formula	system	theory	remark	result
the aqueous cleavage of the Si-Si bond of SiHF-Si on an edge of a ten-atom cage cut from silicon and capped with H, as on a (100) face (a cluster model of silicon) by F⁻ with NH4⁺	3 further explicit waters, etchant at 1 mol/L, its parts already together, associative path	r2SCAN-D4/SMD//B3LYP-D4	this method missed its lab check; B3LYP-D4 and ωB97M-V disagree, so the saddle may be misplaced	ΔG‡(25 °C, largest rise from reactants or any earlier minimum) 59.6 kJ mol⁻¹; log₁₀(k_TST/s⁻¹) per bond (25 °C, [preassociated etchant] = 1 M) 2.4
AlN(10-10) surface without adsorbates	neutral Sn atom on Al's site, 1.23 nm² slab cell	RPBE//r2SCAN+rVV10	r2SCAN+rVV10 missed its lab check; the reference's carrier lies at the surface, so it depends on that one's depth	segregation energy from the sixth atomic layer to the top atomic layer, negative if favourable -2.81 eV; subsurface segregation energy from layer 6 to layer 2, negative if favored -1.03 eV; segregation energy from the 6th to the 3rd atomic layer, negative if favorable -0.45 eV; E_seg(6→4), negative = favourable -0.37 eV
α-quartz silicon dioxide	(F_O–Hf_Si) defect complex, total spin moment of 0 μB in the +1 charge state and 1 μB in the 0 charge state, with a metastable structure in the 0 charge state	r2SCAN meta-GGA	it has rearranged away from the named sites; one charge is never the lowest (negative U); one vibration describes it poorly; such values missed their lab check	Huang–Rhys factor in charge state +1, starting from the geometry of charge state 0 80; effective harmonic phonon energy of the q = +1 potential energy curve in the +1/0 configuration coordinate diagram 20 meV; effective harmonic phonon energy of the q = 0 potential energy curve in the +1/0 configuration coordinate diagram 14 meV; emission linewidth at 0 K for hole capture by the 0 charge state 0.51 eV
amorphous In-Ga-Zn oxide (In:Ga:Zn = 1:1:4)	O atom (bonded to 2 In and 2 Zn; 3.33 Å from the defect) at an O vacancy holding one H (charge +1; as H on metal; the missing O was bonded to 1 In and 2 Zn; nearest metals Zn at 1.7 Å, Zn at 1.7 Å, Zn at 2.8 Å, In at 3.0 Å and In at 3.3 Å)	LAK on r2SCAN geometries	such values missed their lab check; a learned potential made the glass; includes a lasting rearrangement of the glass	¹⁷O quadrupole coupling C_Q (eQV_zz/h) -1.56 MHz